First-principles data

At the HSE06@PBE level, a (110) film of indium arsenide (ca. 9 Å thick) (remark: doubtful: the k-mesh, or the interpolation on it, may be too coarse) shows an electron affinity of 3.96 eV.
At the PBEsol level, the MgZn3S4(100) surface (Pmn2_1) (5.7 Å slab) shows an electron affinity of 3.28 eV.
According to PBEsol, the GeSiN2O(100) surface (P2_1) (14.4 Å slab) has an electron affinity of 3.90 eV.
According to PBEsol, the NaCl-type barium telluride(110) surface (14.7 Å slab) has an electron affinity of 2.71 eV. Experimentally, BaTe (cubic, Fm-3m) has an electron affinity of 1.43 eV (298 K).
According to PBEsol, the InGaAl2Sb4(11-20) surface (R3m) (11.0 Å slab) has an electron affinity of 4.22 eV.
At the PBE level, the (010) surface of Mg3ZnO4 (C2/m) (4.5 Å film) shows an electron affinity of 3.71 eV.
At the PBEsol level, a (111) slab of vacancy-ordered double perovskite cesium hexachloroplumbate(IV) (12.5 Å slab) shows an electron affinity of 5.44 eV.
According to HSE06, the (11-20) surface of GaAl2As2Sb (P3m1) (6.2 Å film) has an electron affinity of 4.79 eV.
At the HSE06@PBE level, the (100) surface of LiGaS2 (Pmn21) (9.5 Å film) shows an electron affinity of 3.34 eV.
At the rev-vdW-DF2 level, a sheet of gamma-gallium selenide (R3m) (1-layer-thick film) shows an electron affinity of 4.13 eV. When GaSe (phase not stated) is measured, the electron affinity is 3.35 eV.
At the PBE level, the hexagonal gadolinium chloride(0001) surface (8.1 Å slab) shows an electron affinity of 5.50 eV.
According to HSE06, a sheet of Sn2ZrPtS8 has an electron affinity of 5.16 eV.
At the LDA level, the lead telluride(110) surface (Fm-3m) (9.0 Å slab) shows an electron affinity of 4.15 eV. In experiments on PbTe (cubic, Fm-3m), the electron affinity is 4.6 eV (298 K).
At the PW91 level, a sheet of HfSnS4 (C2/m) (3-layer-thick film) shows an electron affinity of 6.38 eV.
According to PBEsol, the GaAl2P3(100) surface (Imm2) (3.9 Å slab) has an electron affinity of 3.82 eV.
At the LDA level, the CaSiGe(11-20) surface (R3m) (9.7 Å slab) shows an electron affinity of 3.40 eV.